SrReO4(001) slab (space group I4_1/a); r2SCAN; ionization potential: 4.0 eV
InGeSe3 (space group P-31m), (0001) surface; r2SCAN+rVV10; ionization potential: 6.2 eV